Computed values

AlB3N4 [C2/m], -1% biaxial strain in the (001) plane by r2SCAN+rVV10 (remark: doubtful: the cell may not be fully relaxed) -> harmonic average of the effective mass of holes over crystal directions 1.386 mₑ, E_strain 3.871 meV per atom
ilmenite-type MgSnO3 [R-3] by revPBE -> harmonic average of the effective mass of holes over crystal directions 2.056 mₑ